Calculated properties

* monoclinic HfO2, defect pair of fluorine replacing oxygen and an interstitial hydrogen atom, 3-coordinate O site, mean O–Hf bond length 2.08 Å, spin-only moments 1 μB (charge -1) and 0 μB (charge -2), charge -2 in a higher-lying local minimum: DD-r2SCAN (remark: one charge is never the lowest (negative U); from an extrapolated curve; such barriers missed their lab check, and real ones can be far lower) nonradiative electron capture barrier in the Marcus approximation, charge state -1 before capture 0.08 eV
* 4H-SiC, platinum replacing silicon, at the h site of Si, total magnetic moment 3 μ_B for q = -1 and 2 μ_B for q = -2: HSE06 (remark: such barriers missed their lab check, and real ones can be far lower) nonradiative electron capture barrier in the Marcus approximation, charge state -1 before capture 0.05 eV
* β-Si3N4, defect pair of a silicon-on-nitrogen antisite and a nitrogen vacancy, 3-fold Si-coordinated N site (mean distance 1.73 Å) and 3-fold Si-coordinated N site (mean distance 1.74 Å), total magnetic moment 0 μB for q = 0 and 1 μB for q = -1, metastable configuration for q = -1: DD-r2SCAN (remark: one charge is never the lowest (negative U); such barriers missed their lab check, and real ones can be far lower) nonradiative electron capture barrier in the Marcus approximation, charge state 0 before capture 1.12 eV
* Si-I, selenium on a lattice site, spin magnetic moments of 1 and 0 μB in charge states +1 and 0, respectively: DD-r2SCAN (remark: such barriers missed their lab check, and real ones can be far lower) nonradiative electron capture barrier in the Marcus approximation, charge state +1 before capture 0.95 eV
* wurtzite GaN (P63mc), Rh on Ga's site, net spin 0 μB at charge +2 and 1 μB at charge +1: r2SCAN (remark: such barriers missed their lab check, and real ones can be far lower) nonradiative electron capture barrier in the Marcus approximation, charge state +2 before capture 0.83 eV, classical barrier to hole trapping by the defect in charge state +1, from configuration-coordinate curves 0.00 eV, Marcus hole-capture barrier, q = +1 0.00 eV
* alpha-quartz SiO2 (P3221, trigonal), boron replacing silicon, total spin moment of 2 μB in the +1 charge state and 1 μB in the 0 charge state, with a metastable structure in the +1 charge state: r2SCAN (remark: the same atoms are lower as another defect; one charge would lose its carrier to a band; one vibration describes it poorly; from an extrapolated curve; such barriers missed their lab check, and real ones can be far lower) Marcus hole-capture barrier, q = 0 0.20 eV